DFT results

| Formula | System | Functional | Isotropic ¹¹B hyperfine coupling a [MHz] | Axial ¹¹B hyperfine coupling b (A∥ = a + 2b) [MHz] | Quadrupole coupling eQVzz/h of ¹¹B [MHz] | Net spin on the atom (in its Voronoi cell) [electrons] |
|---|---|---|---|---|---|---|
| hexagonal BN | B_N-Va_N associate, at the measured lattice, charge 0, spin 1/2, about Cs symmetry, nucleus: B with 2 N at 1.39 to 1.40 Å, 2.71 Å from the atom with the most spin | PBEsol on HSE06 geometries | -7.12 | 0.48 | -4.15 | 0.003 |